First-principles data

tetragonal NiO (I4/mmm, #139) by HSE06 -> largest local magnetic moment (spin contribution) 1.742 μB; vs experiment: NiO (rock salt, Fm-3m): ordered moment 1.8 μB (for Ni, approximate)
monoclinic MnGeO<sub>3</sub>, (001) surface plane, 10.3 Å thick by r2SCAN (remark: not the ground state) -> largest local magnetic moment (spin contribution) 4.381 μB
Cu3V2O8 (P21/c) by r2SCAN (remark: not the ground state) -> largest local magnetic moment (spin contribution) 0.677 μB
trigonal Mo<sub>2</sub>VSe<sub>2</sub>Te<sub>4</sub> (P3m1, #156) by LDA (remark: doubtful: the moment doesn't fit the electron count, so bands are partly filled on this k-mesh) -> largest local magnetic moment (spin contribution) 0.745 μB
cubic La<sub>5</sub>Ru<sub>3</sub>Ga<sub>2</sub> (I2<sub>1</sub>3, #199), zinc on the gallium site, 1 out of 8 by r2SCAN+D3(BJ)-ATM -> largest local magnetic moment (spin contribution) 0.035 μB
trigonal Ga<sub>23</sub>GeSe<sub>12</sub>S<sub>12</sub> (P31m, #157) by TPSSh -> largest local magnetic moment (spin contribution) 0.167 μB
tetragonal NpOI (P4/nmm, #129), 2D sheet, 1 monolayer by LDA+U -> largest local magnetic moment (spin contribution) 4.022 μB
tetragonal Fr<sub>2</sub>MoOCl<sub>5</sub> (I4mm, #107), (100) surface plane, 7.3 Å thick by r2SCAN -> largest local magnetic moment (spin contribution) 0.480 μB